ωB97M-V/SMD//B3LYP-D4 with no outer waters gives [Ce(C2H4NO2)(H2O)7]²⁺ in aqueous solution (tricapped trigonal prismatic, doublet, ligand bound by 2 carboxyl O; ligand, in any protonation state: glycinate) a lowest Ce–O(carboxyl) Wiberg bond index of 0.29, a maximum bond order (Wiberg) between Ce and a coordinated carboxyl O of 0.35, a minimum cerium–water Wiberg bond index of 0.28 and a largest Ce–water Wiberg bond order of 0.30.